Relaxed structures from a DFT study of Na on Cu's site next to interstitial H in Cu2O (Pn-3m)

They can include metastable forms and reference structures, such as a clean host or a free molecule. Learned potentials proposed many of the starting structures, and made any amorphous part.

A periodic cell (Cu79HNaO40, charge +1), relaxed in HSE06:
121
Lattice="-8.5633 4.2816 8.5633 8.5633 -8.5633 4.2816 8.5633 4.2816 8.5633" pbc="T T T"
O 0.053 -0.053 0.053
Cu 1.113 -1.127 1.11
O 2.185 -2.218 2.156
Cu 3.223 -1.098 3.215
Cu 1.099 1.058 3.219
Cu 5.32 -2.988 3.458
O 4.276 -4.261 4.332
O 0.009 0.002 4.282
O 4.273 0.005 4.273
Cu -1.045 1.094 5.34
Cu 3.22 1.086 5.345
Cu 7.536 -7.533 5.396
Cu 5.359 -5.352 5.384
Cu 3.189 -3.199 5.399
Cu 7.478 -3.221 5.367
Cu 1.07 -1.054 5.366
Cu 5.333 -1.046 5.369
O 6.442 -6.439 6.43
O 6.394 -2.141 6.419
O -2.104 2.172 6.416
O 2.167 2.169 6.412
O 6.417 2.162 6.447
O 2.127 -2.11 6.453
Cu -3.221 1.038 7.343
Cu 9.533 -3.249 7.442
Cu 7.486 -5.365 7.516
Cu 1.068 -3.199 7.507
Cu 5.338 -3.208 7.505
Cu 3.213 -1.053 7.518
Cu 7.46 -1.07 7.49
Cu -1.041 -1.022 7.492
Cu 1.111 1.089 7.48
Cu 5.356 1.08 7.509
Cu -5.344 3.179 7.491
Cu -1.039 3.249 7.488
Cu 3.225 3.222 7.502
Cu 7.521 3.189 7.534
O 4.277 -4.281 8.577
O 8.536 -4.286 8.598
O 0.047 0.023 8.562
O 4.296 0.005 8.58
O 8.546 -0.005 8.551
O -4.268 4.238 8.556
O 4.274 4.272 8.602
Cu 5.371 -5.335 9.631
Cu 9.638 -5.339 9.642
Cu 11.782 -3.185 9.639
Cu 1.096 -1.07 9.648
Cu 9.63 -1.061 9.615
Cu 3.211 1.073 9.635
Cu 7.489 1.066 9.64
Cu -0.9 1.225 9.604
Cu -3.214 3.16 9.617
Cu 1.078 3.241 9.615
Cu 3.212 -3.214 9.652
Cu 7.481 -3.2 9.661
Cu 5.358 -1.065 9.655
Cu 5.352 3.202 9.662
Na -2.917 -0.515 10.139
O 2.144 -2.158 10.729
O 6.424 -2.128 10.735
O 10.741 -2.083 10.691
O -2.169 2.065 10.685
O 2.114 2.139 10.683
O 6.433 2.137 10.722
Cu -1.13 3.22 11.71
Cu 3.191 3.209 11.746
Cu 1.035 5.398 11.724
Cu 1.11 -3.253 11.818
Cu 5.359 -3.224 11.785
Cu 9.663 -3.162 11.759
Cu 3.224 -1.085 11.78
Cu 7.476 -1.043 11.807
Cu 11.737 -1.027 11.839
Cu 1.069 1.061 11.772
Cu 5.358 1.071 11.782
Cu 9.621 1.067 11.807
Cu 7.502 3.212 11.782
Cu 5.353 5.346 11.768
Cu -3.224 5.362 11.77
Cu 14.015 -3.288 11.873
Cu -0.899 -1.241 11.941
O -0.097 4.352 12.75
O 8.589 -4.231 12.83
O 4.291 -0.004 12.843
O 4.261 4.278 12.821
O 0.05 0.006 12.908
O 8.52 0.044 12.886
Cu 3.135 1.036 13.84
Cu 0.913 3.199 13.77
Cu 3.24 -3.247 13.923
Cu 7.499 -3.181 13.9
Cu 11.774 -3.196 13.924
Cu 5.35 -1.071 13.915
Cu 9.614 -1.032 13.927
Cu 5.327 3.226 13.908
Cu -1.12 5.393 13.889
Cu 3.19 5.354 13.877
Cu 1.118 -1.087 13.959
Cu 7.454 1.119 13.964
O 1.931 2.059 14.805
O 2.193 -2.169 15.008
O 6.413 -2.139 14.982
O 10.706 -2.106 14.969
O 6.386 2.206 15.041
O 2.141 6.401 14.986
Cu 2.853 3.349 15.741
Cu 7.487 -1.072 16.049
Cu 1.038 5.353 16.041
Cu 3.231 -1.06 16.07
Cu 11.775 -1.057 16.058
Cu 5.343 1.1 16.079
O 4.182 4.18 16.915
H 4.469 3.252 17.005
O 4.283 0.037 17.139
O 8.577 -0.021 17.111
Cu 3.089 5.219 18.123
Cu 9.642 -1.085 18.191
Cu 5.354 -1.039 18.219
Cu 7.579 0.993 18.287
O 6.592 2.009 19.436

A periodic cell (Cu79HNaO40, net moment 1 μB), relaxed in HSE06:
121
Lattice="-8.5633 4.2816 8.5633 8.5633 -8.5633 4.2816 8.5633 4.2816 8.5633" pbc="T T T"
Cu 1.05 -1.122 1.102
O 2.161 -2.157 2.156
Cu 3.211 -1.081 3.233
Cu 1.078 1.066 3.209
O 4.291 -4.255 4.272
O 0.029 -0.007 4.292
O 4.261 -0.005 4.312
Cu 5.371 -5.325 5.328
Cu 7.555 -3.202 5.3
Cu 5.361 -1.073 5.349
Cu 7.474 -7.51 5.363
Cu 3.221 -3.201 5.359
Cu 1.089 -1.081 5.367
Cu -1.046 1.054 5.363
Cu 3.195 1.07 5.379
O 6.448 -6.381 6.401
O 2.154 -2.146 6.446
O 6.471 -2.142 6.372
O -2.129 2.113 6.431
O 2.131 2.149 6.444
O 6.365 2.083 6.426
Cu 5.413 -3.224 7.434
Cu 7.524 -5.331 7.479
Cu 1.057 -3.228 7.485
Cu 9.642 -3.193 7.495
Cu -1.064 -1.076 7.504
Cu 3.212 -1.069 7.522
Cu 7.497 -1.074 7.481
Cu 5.294 1.049 7.532
Cu -3.2 1.053 7.51
Cu 1.045 1.079 7.49
Cu 7.424 3.137 7.517
Cu -5.369 3.191 7.504
Cu -1.078 3.219 7.47
Cu 3.204 3.22 7.507
O 4.377 -4.342 8.477
O 8.585 -4.271 8.565
O -0.004 -0.003 8.561
O 4.218 0.023 8.639
O 8.535 -0.008 8.582
O 8.484 4.181 8.619
O -4.288 4.278 8.559
Cu 3.154 -3.422 9.501
Cu 5.399 -5.387 9.609
Cu 9.642 -5.344 9.64
Cu 7.49 -3.208 9.618
Cu 11.784 -3.21 9.632
Cu 1.049 -1.176 9.61
Cu 5.366 -1.065 9.595
Cu 9.633 -1.063 9.634
Cu -1.078 1.078 9.61
Cu 7.47 1.072 9.648
Cu -3.209 3.213 9.628
Cu 5.338 3.23 9.641
Cu 1.061 3.365 9.615
Cu 3.113 1.135 9.7
O 1.968 -2.506 10.523
H 1.881 0.044 10.462
O 6.392 -2.154 10.681
O 10.729 -2.117 10.689
O -2.125 2.151 10.693
O 6.423 2.175 10.705
O 2.163 2.412 10.73
Cu 0.945 -3.439 11.696
Cu 9.629 -3.168 11.737
Cu 7.468 -1.075 11.75
Cu 1.136 1.137 11.682
Cu 5.394 -3.282 11.758
Cu 13.929 -3.207 11.776
Na 3.199 -1.227 11.767
Cu -1.036 -1.066 11.781
Cu 11.792 -1.05 11.767
Cu -3.194 1.084 11.765
Cu 9.636 1.061 11.774
Cu -1.055 3.218 11.762
Cu 7.507 3.222 11.783
Cu 3.269 3.383 11.825
Cu -3.238 5.335 11.793
Cu 1.06 5.383 11.77
Cu 5.408 5.408 11.792
Cu 5.404 1.156 11.86
O 12.844 -4.265 12.841
O 8.526 -4.221 12.783
O 0.079 0.026 12.791
O 8.544 -0.004 12.818
O -0.002 4.297 12.835
O 4.377 4.368 12.921
O 4.38 0.122 12.959
Cu 7.46 -3.193 13.89
Cu 11.773 -3.183 13.897
Cu 1.04 -1.06 13.939
Cu 9.619 -1.057 13.891
Cu 7.504 1.065 13.923
Cu 1.071 3.235 13.905
Cu -1.095 5.333 13.915
Cu 3.204 -3.279 13.967
Cu 5.398 -0.988 13.989
Cu 3.284 1.16 13.983
Cu 5.406 3.238 13.968
Cu 3.235 5.384 13.961
O 6.394 -2.173 14.999
O 2.131 -2.148 14.965
O 10.686 -2.124 14.96
O 6.443 2.119 15.019
O 2.128 2.183 14.998
O 2.106 6.407 15.003
Cu 11.81 -1.091 16
Cu 3.198 -1.081 16.052
Cu 7.468 -1.1 16.051
Cu 5.36 1.056 16.086
Cu 3.214 3.226 16.076
Cu 1.044 5.335 16.072
O 4.27 -0.02 17.134
O 8.538 -0.029 17.1
O 4.301 4.269 17.151
Cu 5.322 -1.1 18.207
Cu 9.594 -1.118 18.177
Cu 7.487 1.053 18.185
Cu 5.374 3.199 18.216
Cu 3.228 5.34 18.211
O 6.454 2.137 19.283

A periodic cell (Cu79HNaO40, charge +1), relaxed in DD-r2SCAN (12.1% exact exchange):
121
Lattice="-8.4975 4.2487 8.4975 8.4975 -8.4975 4.2487 8.4975 4.2487 8.4975" pbc="T T T"
O 0.042 -0.04 0.051
Cu 1.117 -1.101 1.097
O 2.204 -2.185 2.119
Cu 3.22 -1.073 3.2
Cu 1.084 1.042 3.183
Cu 5.293 -2.614 3.74
O 4.28 -4.248 4.119
O 0.031 -0.019 4.256
O 4.227 0.052 4.273
Cu 3.211 -3.237 5.246
Cu 7.451 -7.447 5.321
Cu 5.293 -5.302 5.254
Cu 7.39 -3.171 5.319
Cu 1.098 -1.09 5.307
Cu -1.043 1.053 5.296
Cu 3.163 1.118 5.321
Cu 5.288 -0.917 5.435
O 6.348 -6.364 6.335
O 2.176 -2.168 6.342
O 6.348 -2.084 6.4
O -2.125 2.103 6.356
O 2.122 2.199 6.376
O 6.384 2.153 6.378
Cu -3.154 0.95 7.346
Cu 7.393 -5.313 7.421
Cu 1.092 -3.204 7.414
Cu 5.298 -3.184 7.444
Cu 9.461 -3.202 7.378
Cu -1.015 -1.061 7.412
Cu 3.204 -1.082 7.423
Cu 7.426 -1.029 7.45
Cu 1.109 1.076 7.412
Cu 5.321 1.082 7.436
Cu -5.283 3.129 7.439
Cu -1.071 3.167 7.429
Cu 3.215 3.234 7.431
Cu 7.466 3.18 7.46
O 4.242 -4.279 8.475
O 8.442 -4.246 8.494
O 0.079 -0.022 8.462
O 4.26 -0.002 8.481
O 8.5 0.034 8.495
O -4.222 4.174 8.515
O -0.021 4.232 8.502
Cu 5.31 -5.335 9.537
Cu 9.538 -1.061 9.54
Cu 3.188 1.047 9.548
Cu -0.892 1.144 9.505
Cu 9.528 -5.281 9.553
Cu 3.195 -3.22 9.554
Cu 7.394 -3.184 9.571
Cu 11.633 -3.216 9.557
Cu 1.107 -1.098 9.553
Cu 5.3 -1.062 9.57
Cu 7.433 1.085 9.569
Cu -3.176 3.078 9.55
Cu 1.051 3.165 9.552
Cu 5.329 3.207 9.555
Na -3.101 -0.234 10.481
O 2.145 -2.169 10.636
O 6.347 -2.124 10.649
O 10.577 -2.14 10.605
O -2.169 1.942 10.591
O 2.105 2.089 10.61
O 6.367 2.136 10.635
Cu -1.133 3.115 11.585
Cu 1.006 5.307 11.614
Cu 5.3 5.306 11.649
Cu 1.093 -3.228 11.716
Cu 5.311 -3.224 11.703
Cu 9.521 -3.204 11.675
Cu 13.908 -3.193 11.661
Cu -0.901 -1.243 11.749
Cu 3.199 -1.088 11.685
Cu 7.409 -1.048 11.7
Cu 1.042 1.027 11.681
Cu 5.302 1.065 11.685
Cu 9.576 1.056 11.682
Cu 3.176 3.163 11.652
Cu 7.449 3.185 11.691
Cu -3.208 5.349 11.69
Cu 11.535 -1.066 11.755
O -0.128 4.266 12.626
O 12.798 -4.213 12.724
O 4.241 -0.002 12.743
O 8.479 0.026 12.747
O 4.246 4.226 12.708
O -0.012 -0.007 12.79
Cu 3.108 1.042 13.746
Cu 0.917 3.181 13.672
Cu 3.21 -3.239 13.813
Cu 7.42 -3.186 13.8
Cu 11.701 -3.179 13.778
Cu 1.068 -1.077 13.83
Cu 5.302 -1.062 13.803
Cu 9.546 -1.056 13.791
Cu 7.418 1.083 13.824
Cu 5.3 3.177 13.792
Cu -1.109 5.34 13.758
Cu 3.189 5.285 13.772
O 1.951 2.091 14.726
O 10.611 -2.14 14.836
O 2.145 6.353 14.845
O 2.148 -2.156 14.859
O 6.367 -2.119 14.865
O 6.351 2.144 14.899
Cu 2.967 3.252 15.716
Cu 3.181 -1.064 15.922
Cu 7.437 -1.057 15.923
Cu 11.677 -1.085 15.903
Cu 5.302 1.038 15.918
Cu 1.08 5.31 15.917
O 4.249 4.057 16.899
O 4.227 0.015 16.99
O 8.515 -0.004 16.978
H 4.634 3.184 17.092
Cu 3.027 5.152 17.929
Cu 9.572 -1.072 18.041
Cu 5.315 -1.027 18.064
Cu 7.472 1.059 18.062
O 6.447 2.131 19.11

A periodic cell (Cu79HNaO40, net moment 1 μB), relaxed in DD-r2SCAN (12.1% exact exchange):
121
Lattice="-8.4975 4.2487 8.4975 8.4975 -8.4975 4.2487 8.4975 4.2487 8.4975" pbc="T T T"
Cu 1.036 -1.116 1.095
O 2.145 -2.142 2.137
Cu 3.181 -1.071 3.208
Cu 1.06 1.051 3.186
O 4.251 -4.215 4.234
O 0.025 -0.018 4.261
O 4.216 -0.003 4.284
Cu 7.503 -3.177 5.242
Cu 7.406 -7.452 5.321
Cu 5.321 -5.279 5.28
Cu 3.195 -3.169 5.318
Cu 1.081 -1.077 5.331
Cu 5.316 -1.064 5.303
Cu -1.044 1.034 5.325
Cu 3.161 1.062 5.346
O 6.388 -6.327 6.346
O 6.427 -2.126 6.306
O 2.141 -2.126 6.404
O -2.125 2.081 6.381
O 2.106 2.134 6.402
O 6.306 2.057 6.377
Cu 7.466 -5.291 7.412
Cu 1.045 -3.202 7.426
Cu 5.379 -3.194 7.367
Cu 9.567 -3.174 7.426
Cu -1.059 -1.079 7.449
Cu 7.435 -1.069 7.419
Cu 1.025 1.069 7.434
Cu -5.341 3.157 7.445
Cu -1.083 3.187 7.405
Cu 3.184 -1.051 7.473
Cu -3.184 1.03 7.455
Cu 5.239 1.043 7.481
Cu 7.354 3.104 7.462
Cu 3.168 3.198 7.459
O 4.356 -4.303 8.408
O 8.521 -4.244 8.491
O -0.01 -0.008 8.498
O 8.457 -0.013 8.52
O -4.268 4.239 8.487
O 4.17 0.035 8.589
O 8.404 4.141 8.557
Cu 3.126 -3.404 9.421
Cu 5.358 -5.349 9.534
Cu 7.43 -3.19 9.532
Cu 1.033 -1.177 9.534
Cu 5.326 -1.054 9.509
Cu -1.078 1.068 9.531
Cu -3.193 3.186 9.548
Cu 1.042 3.359 9.535
Cu 9.565 -5.306 9.565
Cu 11.69 -3.191 9.554
Cu 9.555 -1.058 9.556
Cu 7.398 1.06 9.573
Cu 3.078 1.152 9.632
Cu 5.282 3.21 9.57
O 1.942 -2.504 10.437
H 1.873 0.052 10.387
O 6.334 -2.149 10.585
O 10.648 -2.101 10.601
O -2.113 2.138 10.604
O 6.361 2.159 10.621
O 2.139 2.427 10.651
Cu 0.923 -3.429 11.6
Cu 9.548 -3.141 11.636
Cu 7.4 -1.076 11.643
Cu 1.124 1.149 11.586
Cu 5.356 -3.281 11.656
Cu 13.814 -3.184 11.689
Na 3.164 -1.243 11.674
Cu -1.027 -1.061 11.688
Cu 11.698 -1.039 11.672
Cu -3.174 1.079 11.669
Cu 9.556 1.052 11.675
Cu -1.047 3.194 11.664
Cu 7.442 3.192 11.693
Cu 3.245 3.377 11.74
Cu -3.228 5.291 11.7
Cu 1.044 5.358 11.678
Cu 5.366 5.372 11.706
Cu 5.351 1.144 11.766
O 8.446 -4.185 12.668
O 12.731 -4.224 12.748
O 0.086 0.026 12.678
O 8.465 -0.008 12.701
O -0.005 4.27 12.727
O 4.33 0.108 12.845
O 4.353 4.339 12.835
Cu 7.386 -3.169 13.769
Cu 11.671 -3.142 13.791
Cu 1.016 -1.052 13.838
Cu 9.535 -1.04 13.775
Cu 7.441 1.047 13.809
Cu 1.058 3.211 13.787
Cu -1.094 5.29 13.804
Cu 3.168 -3.274 13.87
Cu 5.345 -0.983 13.876
Cu 3.253 1.146 13.865
Cu 5.367 3.205 13.867
Cu 3.208 5.34 13.86
O 2.102 -2.139 14.848
O 10.595 -2.087 14.846
O 6.331 -2.163 14.878
O 6.392 2.087 14.907
O 2.106 2.165 14.871
O 2.074 6.351 14.886
Cu 3.161 -1.083 15.927
Cu 7.401 -1.097 15.919
Cu 11.723 -1.069 15.872
Cu 3.182 3.192 15.95
Cu 1.022 5.287 15.948
Cu 5.314 1.034 15.963
O 4.227 -0.033 17
O 8.465 -0.033 16.959
O 4.26 4.22 17.023
Cu 9.507 -1.118 18.029
Cu 7.425 1.039 18.041
Cu 5.271 -1.102 18.067
Cu 5.329 3.162 18.08
Cu 3.2 5.291 18.07
O 6.404 2.112 19.139

A periodic cell (Cu79HNaO40, charge +1), relaxed in r2SCAN:
121
Lattice="-8.4939 4.2469 8.4939 8.4939 -8.4939 4.2469 8.4939 4.2469 8.4939" pbc="T T T"
O 0.051 -0.043 0.074
Cu 1.144 -1.102 1.107
O 2.246 -2.193 2.105
Cu 3.239 -1.07 3.202
Cu 1.08 1.046 3.181
Cu 5.296 -2.566 3.781
O 4.294 -4.242 4.069
O 0.039 -0.015 4.265
O 4.21 0.079 4.289
Cu 5.282 -5.287 5.233
Cu 3.228 -3.237 5.21
Cu 7.446 -7.432 5.318
Cu 7.364 -3.156 5.32
Cu 1.109 -1.093 5.308
Cu -1.044 1.051 5.303
Cu 3.142 1.133 5.34
Cu 5.278 -0.884 5.463
O 6.332 -6.348 6.322
O 2.197 -2.179 6.326
O 6.34 -2.066 6.421
O -2.133 2.096 6.362
O 2.107 2.217 6.396
O 6.39 2.161 6.387
Cu -3.136 0.905 7.337
Cu 7.377 -5.299 7.412
Cu 1.103 -3.208 7.395
Cu 9.454 -3.187 7.376
Cu -1.001 -1.072 7.384
Cu 3.209 -1.084 7.418
Cu 1.105 1.074 7.421
Cu 5.323 1.085 7.438
Cu -5.272 3.12 7.449
Cu -1.074 3.155 7.438
Cu 3.221 3.248 7.433
Cu 5.295 -3.179 7.453
Cu 7.423 -1.012 7.459
Cu 7.473 3.18 7.474
O 4.236 -4.288 8.468
O 8.432 -4.239 8.485
O 0.078 -0.038 8.457
O 4.257 0.002 8.482
O 8.496 0.056 8.496
O -4.212 4.163 8.531
O -0.015 4.228 8.499
Cu 5.303 -5.341 9.535
Cu 3.192 -3.225 9.547
Cu 11.614 -3.244 9.548
Cu 9.546 -1.051 9.522
Cu -0.857 1.176 9.492
Cu 9.515 -5.269 9.555
Cu 7.383 -3.183 9.568
Cu 1.107 -1.107 9.55
Cu 5.291 -1.061 9.575
Cu 3.187 1.045 9.554
Cu 7.43 1.099 9.577
Cu -3.161 3.067 9.562
Cu 1.045 3.154 9.556
Cu 5.334 3.217 9.557
Na -3.107 -0.21 10.474
O 2.145 -2.177 10.634
O 10.569 -2.147 10.587
O -2.172 1.907 10.592
O 2.103 2.083 10.618
O 6.36 2.143 10.646
O 6.338 -2.126 10.652
Cu 13.918 -3.188 11.635
Cu -1.141 3.089 11.585
Cu 0.991 5.297 11.603
Cu 5.293 5.313 11.638
Cu 1.089 -3.226 11.723
Cu 5.309 -3.231 11.71
Cu 9.513 -3.203 11.662
Cu -0.897 -1.28 11.737
Cu 3.193 -1.089 11.683
Cu 7.405 -1.046 11.693
Cu 1.022 1.024 11.678
Cu 5.292 1.067 11.69
Cu 9.6 1.054 11.66
Cu 3.176 3.158 11.653
Cu 7.449 3.189 11.697
Cu -3.219 5.361 11.695
Cu 11.498 -1.061 11.759
O -0.145 4.259 12.617
O 12.812 -4.198 12.715
O 4.226 0.001 12.746
O 8.488 0.032 12.721
O 4.25 4.225 12.701
O -0.048 -0.004 12.779
Cu 0.909 3.185 13.669
Cu 3.205 -3.243 13.813
Cu 7.418 -3.187 13.791
Cu 11.701 -3.171 13.764
Cu 1.042 -1.068 13.817
Cu 5.292 -1.063 13.8
Cu 9.551 -1.057 13.767
Cu 3.098 1.052 13.751
Cu 7.425 1.079 13.803
Cu 5.302 3.171 13.783
Cu -1.115 5.34 13.753
Cu 3.196 5.283 13.773
O 1.953 2.113 14.732
O 2.13 -2.149 14.838
O 10.597 -2.149 14.827
O 2.15 6.365 14.831
O 6.36 -2.124 14.854
O 6.351 2.125 14.882
Cu 2.956 3.299 15.717
Cu 3.168 -1.068 15.905
Cu 7.432 -1.06 15.91
Cu 11.667 -1.094 15.89
Cu 5.307 1.002 15.891
Cu 1.102 5.315 15.917
O 4.293 4.012 16.91
O 4.223 -0.001 16.976
O 8.514 -0.002 16.956
H 4.649 3.112 17.077
Cu 2.983 5.106 17.867
Cu 9.569 -1.066 18.025
Cu 7.465 1.061 18.035
Cu 5.318 -1.025 18.061
O 6.433 2.143 19.062

A periodic cell (Cu79HNaO40, net moment 1 μB), relaxed in r2SCAN:
121
Lattice="-8.4939 4.2469 8.4939 8.4939 -8.4939 4.2469 8.4939 4.2469 8.4939" pbc="T T T"
Cu 1.036 -1.109 1.091
O 2.147 -2.135 2.13
Cu 3.181 -1.062 3.203
Cu 1.061 1.049 3.189
O 4.248 -4.208 4.228
O 0.027 -0.023 4.261
O 4.213 -0.001 4.29
Cu 7.511 -3.183 5.224
Cu 7.398 -7.444 5.317
Cu 5.313 -5.275 5.276
Cu 3.201 -3.159 5.314
Cu 1.088 -1.074 5.33
Cu 5.318 -1.065 5.296
Cu -1.045 1.022 5.326
Cu 3.161 1.064 5.355
O 6.375 -6.324 6.344
O 6.437 -2.131 6.286
O 2.155 -2.115 6.405
O 6.306 2.045 6.376
O -2.136 2.064 6.376
O 2.104 2.137 6.406
Cu 7.468 -5.292 7.399
Cu 1.051 -3.188 7.422
Cu 5.387 -3.184 7.36
Cu 9.568 -3.183 7.41
Cu 7.43 -1.075 7.413
Cu 1.016 1.074 7.43
Cu -5.349 3.145 7.441
Cu -1.097 3.18 7.393
Cu -1.052 -1.083 7.453
Cu 3.194 -1.038 7.474
Cu -3.19 1.015 7.455
Cu 5.234 1.043 7.488
Cu 7.346 3.098 7.461
Cu 3.159 3.199 7.472
O 4.365 -4.285 8.409
O 8.522 -4.248 8.48
O -0.01 -0.005 8.499
O 8.447 -0.019 8.518
O -4.277 4.235 8.474
O 4.163 0.048 8.604
O 8.394 4.141 8.552
Cu 3.117 -3.403 9.415
Cu 5.355 -5.345 9.533
Cu 7.43 -3.193 9.517
Cu 1.031 -1.179 9.53
Cu 9.552 -1.061 9.549
Cu 5.346 -1.049 9.485
Cu -1.087 1.07 9.522
Cu -3.201 3.186 9.536
Cu 1.034 3.379 9.527
Cu 9.565 -5.306 9.559
Cu 11.691 -3.194 9.553
Cu 7.385 1.054 9.568
Cu 3.065 1.178 9.627
Cu 5.268 3.212 9.576
O 1.945 -2.498 10.44
H 1.876 0.071 10.382
O 6.331 -2.158 10.571
O 10.648 -2.101 10.594
O -2.118 2.143 10.594
O 6.356 2.161 10.616
O 2.129 2.456 10.65
Cu 0.913 -3.436 11.581
Cu 5.369 -3.309 11.64
Cu 9.539 -3.138 11.621
Cu 7.4 -1.084 11.624
Cu 1.109 1.167 11.572
Cu 13.8 -3.186 11.693
Na 3.165 -1.244 11.677
Cu -1.029 -1.069 11.687
Cu 11.692 -1.036 11.666
Cu -3.172 1.081 11.659
Cu 9.554 1.055 11.661
Cu -1.04 3.189 11.652
Cu 7.441 3.188 11.688
Cu 3.242 3.394 11.741
Cu -3.232 5.288 11.697
Cu 1.043 5.374 11.677
Cu 5.364 5.37 11.71
Cu 5.36 1.148 11.775
O 8.431 -4.182 12.644
O 0.098 0.017 12.659
O 8.459 -0.007 12.678
O 0 4.268 12.714
O 12.711 -4.213 12.759
O 4.336 0.101 12.84
O 4.362 4.333 12.844
Cu 7.373 -3.17 13.749
Cu 11.657 -3.121 13.795
Cu 9.531 -1.025 13.763
Cu 7.446 1.043 13.8
Cu 1.063 3.205 13.769
Cu -1.089 5.281 13.796
Cu 3.164 -3.298 13.887
Cu 0.993 -1.054 13.856
Cu 5.357 -0.975 13.882
Cu 3.273 1.147 13.867
Cu 5.375 3.194 13.872
Cu 3.207 5.33 13.862
O 2.102 -2.14 14.845
O 10.586 -2.059 14.848
O 6.333 -2.168 14.876
O 6.401 2.074 14.909
O 2.108 2.159 14.856
O 2.062 6.34 14.876
Cu 3.16 -1.089 15.929
Cu 7.405 -1.098 15.911
Cu 11.725 -1.047 15.868
Cu 3.177 3.182 15.944
Cu 1.014 5.276 15.94
Cu 5.321 1.023 15.965
O 8.466 -0.026 16.946
O 4.229 -0.041 16.998
O 4.254 4.205 17.023
Cu 9.498 -1.123 18.014
Cu 7.422 1.038 18.031
Cu 5.271 -1.11 18.066
Cu 5.324 3.149 18.08
Cu 3.196 5.286 18.062
O 6.398 2.1 19.138

A periodic cell (Cu79HNaO40, charge +1), relaxed in HSEsol:
121
Lattice="-8.4545 4.2272 8.4545 8.4545 -8.4545 4.2272 8.4545 4.2272 8.4545" pbc="T T T"
O 0.043 -0.044 0.046
Cu 1.106 -1.103 1.087
O 2.181 -2.183 2.108
Cu 3.192 -1.074 3.176
Cu 1.079 1.035 3.169
Cu 5.264 -2.649 3.678
O 4.248 -4.229 4.131
O 0.025 -0.017 4.231
O 4.207 0.033 4.239
Cu 5.272 -5.281 5.242
Cu 3.184 -3.214 5.241
Cu 7.418 -7.419 5.298
Cu 7.365 -3.163 5.292
Cu 1.084 -1.079 5.281
Cu -1.038 1.052 5.268
Cu 3.154 1.098 5.286
Cu 5.261 -0.935 5.386
O 6.326 -6.34 6.309
O 2.151 -2.145 6.318
O -2.106 2.104 6.322
O 6.346 2.139 6.346
O 2.119 2.174 6.336
O 6.314 -2.085 6.351
Cu 9.413 -3.194 7.342
Cu -3.151 0.97 7.299
Cu 7.364 -5.291 7.389
Cu 1.08 -3.183 7.381
Cu 5.27 -3.17 7.4
Cu 3.183 -1.072 7.389
Cu -1.016 -1.048 7.385
Cu 7.381 -1.035 7.401
Cu 1.103 1.07 7.374
Cu 5.291 1.074 7.398
Cu -5.262 3.119 7.396
Cu -1.058 3.162 7.389
Cu 3.195 3.207 7.393
Cu 7.425 3.161 7.42
O 4.221 -4.252 8.437
O 0.074 -0.013 8.425
O 4.238 -0.003 8.44
O 8.45 0.022 8.444
O 8.404 -4.229 8.458
O -4.204 4.159 8.463
O -0.014 4.221 8.457
Cu 5.287 -5.299 9.489
Cu 9.487 -5.262 9.505
Cu 3.178 -3.198 9.509
Cu 7.361 -3.168 9.523
Cu 11.583 -3.185 9.509
Cu 1.099 -1.086 9.508
Cu 5.276 -1.057 9.519
Cu 9.483 -1.059 9.49
Cu 3.173 1.044 9.498
Cu -0.895 1.14 9.463
Cu 7.394 1.07 9.515
Cu -3.161 3.076 9.498
Cu 1.052 3.159 9.5
Cu 5.298 3.182 9.51
Na -3.073 -0.276 10.393
O -2.151 1.958 10.538
O 2.132 -2.153 10.583
O 6.321 -2.111 10.592
O 10.53 -2.117 10.551
O 2.096 2.085 10.551
O 6.338 2.12 10.578
Cu -1.119 3.119 11.531
Cu 5.284 -3.203 11.638
Cu 9.481 -3.178 11.615
Cu 13.838 -3.192 11.627
Cu 3.184 -1.081 11.626
Cu 7.372 -1.04 11.643
Cu 1.047 1.027 11.622
Cu 9.516 1.049 11.627
Cu 5.279 1.058 11.624
Cu 3.16 3.151 11.591
Cu 7.409 3.167 11.629
Cu -3.19 5.31 11.626
Cu 1.008 5.291 11.559
Cu 5.277 5.278 11.593
Cu 1.091 -3.215 11.656
Cu -0.89 -1.229 11.709
Cu 11.489 -1.058 11.697
O 4.222 4.208 12.645
O -0.116 4.256 12.568
O 12.72 -4.204 12.669
O 0.01 -0.005 12.731
O 4.225 -0.003 12.677
O 8.426 0.03 12.692
Cu 0.914 3.164 13.602
Cu 3.197 -3.221 13.741
Cu 7.384 -3.166 13.73
Cu 11.637 -3.165 13.714
Cu 5.277 -1.057 13.734
Cu 9.491 -1.045 13.728
Cu 3.094 1.033 13.673
Cu 5.27 3.166 13.723
Cu -1.102 5.315 13.692
Cu 3.167 5.265 13.697
Cu 1.076 -1.077 13.765
Cu 7.372 1.084 13.763
O 1.935 2.067 14.645
O 2.147 -2.149 14.793
O 6.332 -2.109 14.791
O 10.56 -2.118 14.761
O 6.313 2.144 14.831
O 2.13 6.318 14.774
Cu 2.931 3.239 15.62
Cu 3.17 -1.057 15.848
Cu 7.397 -1.054 15.842
Cu 11.619 -1.073 15.826
Cu 5.271 1.05 15.849
Cu 1.057 5.283 15.829
O 4.205 4.059 16.785
O 4.207 0.021 16.908
O 8.472 -0.009 16.891
H 4.59 3.179 16.96
Cu 3.025 5.135 17.844
Cu 9.523 -1.069 17.95
Cu 5.285 -1.022 17.973
Cu 7.446 1.04 17.986
O 6.437 2.093 19.051
